{"compound": "cubic TaN(100)/tetragonal HgCdTe₂(001) [zincblende (100)] junction", "method": "r2SCAN+rVV10", "minimum interfacial distance [angstrom]": 2.85, "interfacial dipole shift [eV]": -1.02}
{"compound": "tetragonal WSi₂(001)/tetragonal HgCdTe₂(001) [zincblende (100)] junction", "method": "r2SCAN+rVV10", "minimum interfacial distance [angstrom]": 2.50, "interfacial dipole shift [eV]": 0.31}
{"compound": "orthorhombic NiGe(001)/cubic SrMnO₃(100) junction", "method": "r2SCAN+rVV10", "minimum interfacial distance [angstrom]": 1.82, "interfacial dipole shift [eV]": -1.82}
{"compound": "cubic BAs(110)/cubic Si(111) junction", "method": "r2SCAN+rVV10", "minimum interfacial distance [angstrom]": 2.05}